DFT results

Formula & Case & Theory & Remark & Nuclear quadrupole coupling constant C_Q of ¹⁷O [MHz] \\
\hline
amorphous InGaZnO4 (cooled at 3 K/ps) & O atom (bonded to 2 In and 2 Ga at 1.85 to 2.52 Å), defect-free, quenched sample 4 & r²SCAN with semicore states & such values missed their lab check; a learned potential made the glass; the sign means little, as η is near 1 & -2.10 \\